Simulation summary

We ran rev-vdW-DF2//r2SCAN+rVV10 on tricarbonyl(1,3-cyclohexadiene)ruthenium adsorbed on a full inhibitor layer of bis(dimethylamino)dimethylsilane (bound by SiMe2(NMe2)2 + H* → SiC4H12N* + C2H7N; 0.7 per nm²) on methylated amorphous SiO2 (a model of SiOCH), with 2.8 Si-CH3 and 1.4 OH per nm² (1.45 nm² cell) (remark: not checked against measurements; one patch of a glass that a learned potential made; the slab may have a lower form) and found that its ΔE$_{ads}$ for the molecularly adsorbed state (negative = stable) is -0.55 eV.
When bis(cyclopentadienyl)dimethylhafnium adsorbed on a full inhibitor layer of acetylacetone (enol) (bound by Hacac + NH2* → C5H7O2* + NH3; 3.4 per nm²) on a-Si$_3$N$_4$ surface bearing 4.3 NH$_2$ groups and 4.3 NH groups per nm² (1.16 nm² surface unit cell) is calculated with r2SCAN+rVV10 (remark: not checked against measurements; one patch of a glass that a learned potential made; the slab has a lower form), the ΔE$_{ads}$ for the molecularly adsorbed state (negative = stable) is -0.75 eV.
When (2,4-dimethylpentadienyl)(ethylcyclopentadienyl)ruthenium adsorbed on a full inhibitor layer of (dimethylamino)trimethylsilane (bound by SiMe3(NMe2) → SiC5H14N* + ½ H2; 1.9 per nm²) on bare Ru(0001) slab (1.57 nm² surface unit cell) is calculated with rev-vdW-DF2//r2SCAN+rVV10 (remark: not checked against measurements), the ΔE$_{ads}$ for the molecularly adsorbed state (negative = stable) is -0.61 eV.
We ran r2SCAN+rVV10 on HfCl4 adsorbed on a full inhibitor layer of acetylacetone (enol) (bound by Hacac → C5H7O2* + ½ H2; 2.7 per nm²) on bare W(110) slab (1.48 nm² surface unit cell) (remark: not checked against measurements) and found that its ΔE$_{ads}$ for the molecularly adsorbed state (negative = stable) is -0.41 eV.